Computed values

| formula | symmetry | case | method | remark | result |
|---|---|---|---|---|---|
| low-density a-InGaZnO$_4$ model with ρ = 5.53 g·cm⁻³ | - | Zn atom (bonded to 4 O; 3.44 Å from the defect) at interstitial H (charge -1; as H on metal; nearest metals Zn at 1.7 Å, In at 1.9 Å, Zn at 2.9 Å, In at 2.9 Å and In at 3.4 Å) | HSE06 on r2SCAN geometries | such values missed their lab check; a learned potential made the glass; usually not the lowest form at this charge | quadrupole coupling C_Q of ⁶⁷Zn 28.6 MHz |
| amorphous In-Zn-O with In:Zn = 1:5 | - | O atom (bonded to 1 In and 3 Zn; 3.36 Å from the defect) at an O vacancy (charge +2; the missing O was bonded to 3 In and 2 Zn; nearest metals In at 2.5 Å, In at 2.5 Å, Zn at 2.5 Å, In at 2.6 Å and Zn at 2.7 Å) | r²SCAN | not checked against measurements; a learned potential made the glass; without the cell's charged background, about 0.2 eV higher per unit of positive charge; with the core hole its sign may differ | initial-state O 1s binding-energy shift (relative to its element's mean in the defect-free film) -0.27 eV; initial-state O 1s binding-energy shift (relative to the same atom without the defect) 0.12 eV |
| Ga_i in a-SiCN:H ([H] = 21 at.%) | - | mean of per-cell minimum-energy sites | r2SCAN+rVV10 on r2SCAN geometries | not checked against measurements; the glass is a bond-switching model; the guest binds to a flaw of the glass in some cells | transition level above valence band (+3/+1) 0.24 eV; transition level above valence band (+1/0) 1.55 eV |
| interstitial O in amorphous In-Ga-Zn oxide (In:Ga:Zn = 4:2:3) | - | at a site where it rests at charge 0 as a peroxide ion, with O bonded to Ga at 1.96 Å, In at 2.19 Å, and O bonded to In at 2.09 Å, Zn at 2.19 Å, In at 2.64 Å | HSE06 (relaxed in HSE06) | a learned potential made the glass; not checked against measurements, and a related check on crystals missed; the RPA puts such levels lower in energy; one site in one model; includes a lasting rearrangement of the glass | transition level below conduction band (0/-2) 1.07 eV |
| 12.5 cat.% Ta-doped tetragonal ZrO$_2$ (P42/nmc) with compensating vacancies on 3.12% of cation sites | - | stress-free, Zr$_{27}$Ta$_4$O$_{64}$ SQS supercell, one configuration | r2SCAN+rVV10 | not checked against measurements; the tetragonal cell is distorted, and is tetragonal only on average | mean optical permittivity 5.12 |
| decomposition of surface-bound PF$_2$O to surface-bound PFO and fluorine adatom on Ru(0001) | - | - | rev-vdW-DF2 | this method missed its lab check | activation barrier from the adsorbed reactant 0.86 eV |
| surface obtained by adsorbing 5.1 HF per nm² on the bare (111) face of bixbyite-structured In$_2$O$_3$ | - | removal of one surface atom as InF3(g), 1.78 nm² supercell | rev-vdW-DF2//r2SCAN+rVV10 | not checked against measurements; a rebuilt layer, which a real surface needn't reach; an upper bound | removal energy (at the easiest site found, with any ligands taken from the surface) 4.09 eV |
| a-SiO$_2$ surface at a free OH coverage of 1.4 per nm² | - | one impact of a neutral 25 eV Ar atom, incident along the normal, aimed at a point 0.1 Å from the middle of the widest gap between the top atoms, on a line that passes 0.78 Å from O 3.4 Å below the top and 1.48 Å from Si 3.7 Å below the top, slab at 0 K, at the moment of the greatest force on the projectile | r²SCAN | not checked against measurements; one trajectory, not a mean; a learned potential made the glass | potential energy (relative to the slab at rest and the projectile far away) 8.14 eV |
| C | Fd-3m | interstitial Mn atom (Mn$_{i}$), 1E20 defects/cc, defect charge +1, free-carrier scattering off | HSE06 (partly with r2SCAN force constants) + T-matrix and Boltzmann transport | the same calculation in r2SCAN missed its lab check on dopants that give free carriers; from a small supercell, whose images affect the defect strongly | mean phonon-defect scattering rate (4 THz) 19 ns⁻¹; mean phonon-defect scattering rate (6 THz) 820 ns⁻¹; mean phonon-defect scattering rate (8 THz) 270 ns⁻¹; mean phonon-defect scattering rate (12 THz) 300 ns⁻¹; mean phonon-defect scattering rate (16 THz) 210 ns⁻¹; mean phonon-defect scattering rate (24 THz) 190 ns⁻¹ |
| H-terminated Si(110) (one H per top-layer Si atom) | - | reaction Si-H* + SiH3Me → Si-SiH2Me* + H2 (SiH3Me = methylsilane), supercell area 1.25 nm², p$_{gas}$ = 10 Pa | transition-state theory on optB88-vdW//r2SCAN+rVV10 | not checked against measurements | log10 of the rate constant of desorption of the gaseous product in s⁻¹ (250 °C) 11.3 |
| amorphous In-Ga-Zn oxide (In:Ga:Zn = 2:2:1) | - | In atom (bonded to 6 O; 2.86 Å from the defect) at interstitial H (charge -1; as a hydroxyl; nearest metals Ga at 2.4 Å, In at 2.6 Å, In at 2.6 Å, In at 2.6 Å and In at 2.9 Å) | LAK on r2SCAN geometries | such values missed their lab check, which had only other elements; a learned potential made the glass; it may ionize in a larger cell; metals trap two of the electrons, and in HSE06 such forms are almost never as stable as charge +1; the sign means little, as η is near 1 | quadrupole coupling C_Q of ¹¹⁵In -127 MHz |
| a stack of MoS2, MoS2 and WS2 (bottom to top) in AbA BaB CbC stacking | - | sites lettered from the bottom, anions in capitals, strained to a common lattice | r2SCAN+rVV10 | not checked against measurements | valence band maximum relative to the vacuum above (at Γ) -5.485 eV; share of the valence band maximum on layer 1 from the bottom 15 %; share of the valence band maximum on layer 2 from the bottom 54 %; share of the valence band maximum on layer 3 from the bottom 31 %; conduction band minimum relative to the vacuum above (at K) -4.307 eV; share of the conduction band minimum on layer 1 from the bottom 0.00 % |
| polar orthorhombic (Pca21) ZrO2 with Lu on 3.12% of the cation sites and Nb on 3.12% of the cation sites | - | stress-free, one quasi-random Zr30LuNbO64 cell, single domain, axis 1 the long one and 3 along the polarization as counted from fluorite | GGA-PBEsol | not checked against measurements | elastic constant C44 81 GPa; elastic constant C55 83 GPa; elastic constant C66 119 GPa |
| w-GaN with 50% Sc on the cation sublattice, ordered as complete columns parallel to c | - | no external stress, supercell composition Ga$_{24}$Sc$_{24}$N$_{48}$ | r²SCAN | not checked against measurements | electromechanical coupling kt² 17.3 % |
| gas-phase reaction SbH2(NH2) → SbH + NH3 | - | - | transition-state theory on PBE0-D3(BJ) | not checked against measurements; the products need a change of spin | log10 of the high-pressure rate constant in s⁻¹ (200 °C) -6.9; log10 of the high-pressure rate constant in s⁻¹ (300 °C) -3.4; log10 of the high-pressure rate constant in s⁻¹ (400 °C) -0.8 |
| an isolated pair of neutral Al and Y atoms | - | lowest electronic state found, relative to the separate atoms | scalar-relativistic Hartree-Fock | not checked against measurements | interaction energy (1.8 Å apart) 6.559 eV; interaction energy (2 Å apart) 3.133 eV; interaction energy (2.2 Å apart) 1.132 eV; interaction energy (2.4 Å apart) 0.102 eV |
| amorphous phase of In-Ga-Zn-O with 5:1:6 cation stoichiometry | - | Zn atom (bonded to 4 O; 3.77 Å from the defect) at an O vacancy holding one H (charge -1; as H on metal; the missing O was bonded to 1 In, 1 Ga and 1 Zn; nearest metals Ga at 1.6 Å, In at 2.2 Å, Zn at 2.9 Å, In at 3.3 Å and In at 3.5 Å) | LAK on r2SCAN geometries | such values missed their lab check; a learned potential made the glass; it may ionize in a larger cell; metals trap two of the electrons, and in HSE06 such forms are almost never as stable as charge +1; the sign means little, as η is near 1 | quadrupole coupling C_Q of ⁶⁷Zn 19.2 MHz |
| reaction AlH(iPr-amd)* → Al(iPr-amd)* + H* on Al-terminated θ-CuAl2(001) | - | iPr-amd: N,N'-diisopropylacetamidinate | harmonic transition-state theory on optB88-vdW//rev-vdW-DF2 | the same calculation in rev-vdW-DF2 missed its lab check on barriers | log10 of the forward rate constant in s⁻¹ (200 °C) 8.3; log10 of the forward rate constant in s⁻¹ (300 °C) 9.5; log10 of the forward rate constant in s⁻¹ (400 °C) 10.2; log10 of the backward rate constant in s⁻¹ (300 °C, per site at unit coverages) 13.0 |
| single gas-phase pair of neutral Mg and Ba atoms | - | lowest unrestricted SCF solution located | scalar-relativistic r2SCAN | - | net number of unpaired spins (1.3 Å apart) 2; net number of unpaired spins (1.4 Å apart) 2; net number of unpaired spins (1.5 Å apart) 2; net number of unpaired spins (1.6 Å apart) 2; net number of unpaired spins (1.8 Å apart) 2; net number of unpaired spins (2 Å apart) 2 |
| CH$_3$CN/Co(0001) adsorption system | - | - | r2SCAN+rVV10//rev-vdW-DF2 | the same calculation in rev-vdW-DF2 missed its lab check | adsorption energy (negative if bound) -1.96 eV; formation energy (against CH4(g), NH3(g) and H2(g)) 1.88 eV |
| HfCd | P4/nmm | r2SCAN-relaxed structure | PBEsol + Boltzmann transport with a constant relaxation time | the same calculation in r2SCAN missed its lab check on Hall coefficients for a constant mean free path; a component's sign depends on the scattering that is assumed | ordinary weak-field Hall coefficient at 295 K (negative if electron-like) (field along a) 4.84 ×10⁻¹⁰ m³/C; ordinary weak-field Hall coefficient at 295 K (negative if electron-like) (field along c) 0.437 ×10⁻¹⁰ m³/C; ordinary weak-field Hall coefficient at 295 K (negative if electron-like) (averaged over directions) 3.37 ×10⁻¹⁰ m³/C |
| hexagonal La2O3 | P-3m1 | vacancy of O, charge -1, spin 1/2, on the O site with 6 La at a mean 2.73 Å, about C3v symmetry, nucleus: La with 7 O at 2.37 to 2.82 Å, with the most spin, mean of 3 alike | r2SCAN on HSE06 geometries | this charge is never the stable one; the defect's images may have set the spin's place | net spin on the atom (in its Voronoi cell) 0.079 electrons |
| loss of a C atom from CCO* to the Mo(110) surface, leaving CO* + C* | - | - | RPBE//rev-vdW-DF2 | not checked against measurements | reaction energy (each species adsorbed separately) -0.23 eV |
| dissociative ionization of gas-phase TaO(NH$_2$)$_2$ by electron impact to give Ta(NH$_2$)$_2$⁺ + O + 2e⁻ | - | - | B2GP-PLYP-D3(BJ)//ωB97X-D3(BJ) | not checked against measurements; a ground state's spin is unsure | thermochemical threshold energy at 0 K 14.76 eV |
| gas-phase dissociative ionization e⁻ + SiMe3(NC4H8) → SiMe3 + NC4H8⁺ (rearranged) + 2 e⁻ | - | ligand: pyrrolidino | PBE0-D3(BJ)//ωB97X-D3(BJ) | not checked against measurements | thermochemical threshold energy at 0 K 9.10 eV |
| the reaction MoCl* → Mo* + Cl* on Mo/Si-terminated tetragonal MoSi2(110) | - | - | harmonic transition-state theory on RPBE//rev-vdW-DF2 | - | log10 of the forward rate constant in s⁻¹ (200 °C) 1.0; log10 of the forward rate constant in s⁻¹ (300 °C) 3.0; log10 of the forward rate constant in s⁻¹ (400 °C) 4.4; log10 of the backward rate constant in s⁻¹ (300 °C, per site at unit coverages) 10.9 |
| PhSH adsorbed on TiN(111), with a full layer of NH in the places of the next N | - | coverage 1.08 per nm², intact | r2SCAN+rVV10 | not checked against measurements; an idealized termination | adsorption energy (negative if bound) -0.62 eV |
| hydroxylated monoclinic HfO2(-111), with 2.3 terminal OH and 2.3 bridging OH per nm² | - | reaction (O)2Hf(NEtMe)2* + H2O → (O)2Hf(NEtMe)(OH)* + HNEtMe (co-reactant's ligand exchange; following O-H* + Hf(NEtMe)4 → O-Hf(NEtMe)3* + HNEtMe and then O-H* + O-Hf(NEtMe)3* → (O)2Hf(NEtMe)2* + HNEtMe; the grafted Hf is bonded to three O of the surface), 1.31 nm² cell | HSE06-D3(BJ)//r2SCAN+rVV10 | not checked against measurements | adsorption energy before reaction (negative if bound) -1.26 eV; reaction energy (from the separated reactants to the separated products) 0.15 eV; reaction energy (from the separated reactants to the separated products, at the best site found) -0.58 eV; reaction energy (from the separated reactants to the adsorbed products, before desorption) -1.21 eV; desorption energy of the gaseous product 1.36 eV |
| SiO$_2$ on Si$_{0.75}$Ge$_{0.25}$(001) biaxially strained to the Si lattice constant | - | mean line of the regular Ge atoms inside the Si0.75Ge0.25 in a stack | HSE06 ΔSCF | one small model of the interface; the alloy is an ordered stand-in | difference of the Ge 2p binding energy from that of gaseous GeH4 (the solid's counted from the valence band maximum of Si0.75Ge0.25, and the gas's from the vacuum level) -7.94 eV |
| amorphous Ga2O3 | - | Ga atom (neighbours O at 1.84, 1.85, 1.85 and 1.90 Å; nearest metal Ga at 2.82 Å; 2.01 Å from the defect) at an O vacancy (charge +2; the missing O was bonded to 3 Ga; nearest metals Ga at 2.0 Å, Ga at 2.1 Å, Ga at 2.7 Å, Ga at 3.0 Å and Ga at 3.0 Å) | r²SCAN | such values missed their lab check; a learned potential made the glass | quadrupole coupling C_Q of ⁷¹Ga 31.1 MHz; field-gradient asymmetry η 0.62 |
| Mo$_3$Si | Pm-3n | interstitial B atom (B$_{i}$) | GGA-PBEsol | not checked against measurements | formation energy relative to that of B's most stable site (extreme Mo-rich limit, where a native defect costs no energy) 3.70 eV; formation energy relative to that of B's most stable site (extreme Si-rich limit, where a native defect costs no energy) 1.73 eV; formation energy relative to that of B's most stable site (chemical potentials midway between their two extremes) 2.30 eV |
| Ag-for-W substitution in a freestanding 2H-phase WSe$_2$ monolayer | - | - | rev-vdW-DF2 | such values missed their lab check | transition level above valence band (+1/0) 0.17 eV; transition level below conduction band (+1/0) 1.43 eV; transition level relative to the vacuum level (+1/0) -5.14 eV; transition level above valence band (0/-1) 1.01 eV; transition level below conduction band (0/-1) 0.59 eV; transition level relative to the vacuum level (0/-1) -4.30 eV |